Computed values

| formula | symmetry | theory | result |
|---|---|---|---|
| ordered CuSn1.5Si0.5N2 | P-1 | r2SCAN+rVV10 | density 5.22 g/cm3; formation energy ΔEcp relative to the most competing phases 165 meV per atom; cohesive energy 4.43 eV per atom; electronic density of states at the Fermi level N(EF) 0.17 per eV per atom |
| cobalt rhodium germanide (CoRhGe) | Cmcm | DFT-r2SCAN | compression modulus 197 GPa |
| barium nickel germanide (BaNi2Ge) | Pmmn | PBEsol+DMFT at 600 K with a fixed double counting, paramagnetic | DMFT-calculated electronic gap of the paramagnet 0.0 eV; DMFT quasiparticle mass enhancement m*/mb 1.24; DMFT-calculated electronic heat capacity coefficient per f.u. 5.7 mJ/(mol K²); maximum DMFT instantaneous local moment √⟨m_z²⟩ 0.95 μ_B; largest long-lived local moment along one axis in paramagnetic DMFT 0.06 μ_B |
| Mg4(BH4)(BO3)2F | C2/c | r2SCAN+rVV10 | formation energy from the elements -2.12 eV per atom |
| Ba2GeO3 | R-3m | DFT-r2SCAN | volume 36.3 Å3/atom |
| Cu3MoO6 | P-1 | DFT-r2SCAN | formation energy from the elements -1.20 eV per atom |
| LiNi2Fe2ScO4(BO3)2 | Pbam | r2SCAN+U | formation energy from the elements -2.21 eV per atom |
| beryllium molybdate | P-1 | r2SCAN+rVV10 | compression modulus 26 GPa |
| BaAl2Sb2O7 | R32 | DFT-r2SCAN | density 4.39 g/cm3; formation energy ΔEcp relative to the most competing phases 2 meV per atom; cohesive energy 5.40 eV per atom |
| ZnInGeN3 | Cc | DFT-r2SCAN | theoretical minimum direct energy gap 1.32 eV |
| cubic lanthanum oxide | Ia-3 | DFT-r2SCAN | modulus of rigidity (G) 43 GPa; Young's modulus 114 GPa |
| Bi4O2(SO4)S3 | P-1 | r2SCAN+rVV10 | density 6.20 g/cm3; formation energy ΔEcp relative to the most competing phases 74 meV per atom; cohesive energy 3.91 eV per atom |
| ruthenium oxide (Ru3O8) | R3 | DFT-r2SCAN | formation energy from the elements -0.82 eV per atom |
| intermetallic MnCo2Ga4 | Cmmm | DFT-r2SCAN | theoretical energy gap 0.00 eV |
| bismuth tantalum oxide (BiTa3O9) | P21/m | G0W0 from r2SCAN | min. Eg^dir (G0W0, r2SCAN start) 4.56 eV; direct QP gap minus fundamental QP gap (G_0W_0 from r2SCAN) 0.00 eV |
| cesium cobalt oxide (Cs2CoO3) | Cmcm | DFT-HSE06 | net magnetization 0.00 Bohr magnetons per atom |